DFT results

N_O + F near the interface of amorphous Al₂O₃ on amorphous InGaZnO₄, 6.5 Å into the a-InGaZnO₄ from interface 1
functional: HISS
remark: one site in one model; shallow levels aren't counted; includes a wider rearrangement of the stack; its depth differs with its charge
stable charge with the Fermi level at the VBM of amorphous InGaZnO4: 6 e

Mg_Ga + H near the interface of amorphous HfO₂ on amorphous InGaZnO₄, 3.1 Å into the a-InGaZnO₄ from interface 1
functional: r2SCAN
remark: one site in one model; shallow levels aren't counted; its depth differs with its charge
stable charge with the Fermi level at the VBM of amorphous InGaZnO4: 2 e
stable charge with the Fermi level at the CBM of amorphous InGaZnO4: 0.00 e